Crystal  Symmetry  System  Method  Result  experimental value
orthorhombic Au3Zn2Al  Cmmm  -  HSE06  lowest ω_opt(Γ) (< 0 if imaginary) 12.07 cm^-1  -
PtCl3I  C2/m  -1.2% biaxial strain in the (001) plane  r2SCAN+D3(BJ)  lowest ω_opt(Γ) (< 0 if imaginary) 55.91 cm^-1  -
monoclinic Cu2Br3Cl  Pm  -  rVV10  lowest ω_opt(Γ) (< 0 if imaginary) 40.67 cm^-1  -
TaCr2Mn  F-43m  +2.4% biaxial strain in the (111) plane  AM05  lowest ω_opt(Γ) (< 0 if imaginary) 211.6 cm^-1  -
monoclinic Ba2AuIn3  Cm  (001) biaxial strain, ε = +1.5%  CHGNet 0.3.0 (machine-learned potential)  lowest ω_opt(Γ) (< 0 if imaginary) 23.99 cm^-1  -
rhombohedral ZnSnAs2  R3m  -  r2SCAN  lowest ω_opt(Γ) (< 0 if imaginary) 49.33 cm^-1; Tr(κL)/3 at 300 K 14.33 W/m·K; κL (⊥ c, 300 K) 16.94 W/m·K; lattice thermal conductivity κL along c at 300 K 9.099 W/m·K; average lattice thermal conductivity of the isotopically pure crystal at 300 K 14.75 W/m·K  ZnSnAs2 (I-42d): thermal conductivity 7.4 W/(m K) (298 K); ZnSnAs2 (chalcopyrite, I-42d): thermal conductivity 15 W/(m K) (300 K)
trigonal InGa5P3Sb3  P3m1  -  PBEsol  lowest ω_opt(Γ) (< 0 if imaginary) 24.70 cm^-1  -
trigonal Mg3CdO4  P3m1  -  r2SCAN  lowest ω_opt(Γ) (< 0 if imaginary) 59.60 cm^-1; Tr(κL)/3 at 300 K 26.20 W/m·K; κL (⊥ c, 300 K) 35.78 W/m·K; lattice thermal conductivity κL along c at 300 K 7.020 W/m·K; average lattice thermal conductivity of the isotopically pure crystal at 300 K 28.21 W/m·K  -